Ca₂I₃Br (P3̄m1)
functional: optB88-vdW
conduction-band effective mass: 0.37 m₀

wurtzite GaAs (P6₃mc), +3% (112̄0) biaxial strain
functional: MS2
remark: doubtful: the gap is so narrow that the bands may be inverted
conduction-band effective mass: 0.03 m₀
experimental value: unstrained GaAs (phase not stated): electron mass = 0.067 m_e (zone centre)

CaPb₄O₅ (I4/m)
functional: r²SCAN
conduction-band effective mass: 0.21 m₀

Sr₂Te₃ (P1̄)
functional: optB88-vdW
conduction-band effective mass: 0.18 m₀

sulvanite-type Cu3TaS4 (P-43m)
functional: MVS
conduction-band effective mass: 1.26 m₀

PdCaO₃ (P6₃/mmc)
functional: r²SCAN
conduction-band effective mass: 0.92 m₀

GaAl5P5As (P3m1), -3.6% biaxial strain in the (0001) plane, other dimensions held
functional: MS2
conduction-band effective mass: 0.32 m₀

Cd₂Na₂RbCsO₄ (C2), +1.2% (001) biaxial strain
functional: GGA-PBEsol
conduction-band effective mass: 0.30 m₀

GeC (R3m), with the lattice vectors of SiC
functional: r²SCAN
conduction-band effective mass: 0.45 m₀

TlHgCsCl₆ (P312)
functional: r²SCAN
conduction-band effective mass: 1.03 m₀

Bi₂Se₃ (P31c)
functional: r²SCAN+rVV10
conduction-band effective mass: 0.25 m₀
experimental value: Bi2Se3 (trigonal, R-3m): electron mass = 0.15 m_e (density-of-states)

PbAg2GeO4 (I222)
functional: HSE06
conduction-band effective mass: 0.67 m₀

PdTl₂F₃Br (Amm2), +4.5% [001]/[100] shear strain
functional: GGA-PBEsol
conduction-band effective mass: 0.84 m₀

PbSrBa (P4/nmm)
functional: HSE06
conduction-band effective mass: 0.11 m₀

Ba4Ca2SnGeTe8 (C2/m), +1.5% shear strain between [001] and [010]
functional: r²SCAN
conduction-band effective mass: 0.42 m₀

Tl2MnF4 (I4/mmm)
functional: WC
conduction-band effective mass: 0.43 m₀